formula	symmetry	system	method	remark	result
hydroxylated (-111) face of monoclinic-phase HfO2 bearing 2.3 terminal and 2.3 bridging OH groups per square nanometer	-	surface O atom (bonded to 3 Hf, and to Ti of the adsorbate; 1.2 Å below the adsorbate-free surface's top heavy atom) beside the adsorbed product of the step O-H* + TiCl4 → O-TiCl3* + HCl, coverage 0.76 per nm²	r2SCAN on r2SCAN+rVV10 geometries	the product may have lower forms	Bader charge of O (ground state) -1.34 e; Bader charge of O (with the core hole, counting its charge) -0.84 e
InGaZnO4	P2/m	gallium-zinc pair (Ga_Zn–Zn_Ga), Ga and Zn ordered in rows, charge +1, spin 1/2, about C1 symmetry, nucleus: Ga with 4 O at 1.86 to 1.90 Å, part of the defect, 4.17 Å from the atom with the most spin	HSE06 hybrid DFT	the isotropic part lacks core polarization	isotropic ⁶⁹Ga hyperfine coupling a -2.55 MHz; axial ⁶⁹Ga hyperfine coupling b (A∥ = a + 2b) 0.21 MHz